First-principles data

AsBr3Ca3 (space group Pm-3m) was studied in optB88-vdW, where its E_form equals -2.23 eV atom⁻¹.

Within PBEsol+D3(BJ), ordered SrAs0.25P2.75 (space group P1) (remark: doubtful: it relaxed to a cell whose proportions differ from the given one's by over 8%) is found to have an E_form of -0.64 eV atom⁻¹.

ordered In0.8Ga0.2P (space group R3m) was studied in r2SCAN, where its E_form equals -0.38 eV atom⁻¹.

Ga2Al2BAs5 (space group R3m) was studied in MS0 (remark: doubtful: it includes the strain energy of another functional's geometry), where its E_form equals -0.29 eV atom⁻¹.

AsBIn3P3 (space group Cm) was studied in MACE-MPA-0 (machine-learned potential), where its E_form equals -0.01 eV atom⁻¹.

Within r2SCAN, BeAg2GeSe4 (space group I-42m) is found to have an E_form of -0.36 eV atom⁻¹.

Within LDA, ScSi2W2 (space group P4/mbm) is found to have an E_form of -0.34 eV atom⁻¹.

EuIr2Ti2 (space group I4/mmm) was studied in r2SCAN, where its E_form equals -0.82 eV atom⁻¹.

ordered Mg0.2Cd0.8O (space group I-4) was studied in HSE06, where its E_form equals -1.34 eV atom⁻¹.

Within PBEsol, GaIr3 (space group Cmmm) is found to have an E_form of -0.14 eV atom⁻¹.

Within r2SCAN, CuLiS (space group F-43m) is found to have an E_form of -0.87 eV atom⁻¹.

Ta7Ir (space group I4/mmm) was studied in r2SCAN+rVV10, where its E_form equals -0.24 eV atom⁻¹.

C4MoSiV2 (space group P3m1) was studied in HSE06, where its E_form equals 0.15 eV atom⁻¹.

Within PBEsol, Cd3HgSe2Te2 (space group P3m1) is found to have an E_form of -0.39 eV atom⁻¹.

Within r2SCAN, Mg4Mn4Sn2SiGe (space group Imm2) is found to have an E_form of -0.18 eV atom⁻¹.

NiO8PtRu2 (space group Immm) was studied in r2SCAN, where its E_form equals -1.01 eV atom⁻¹.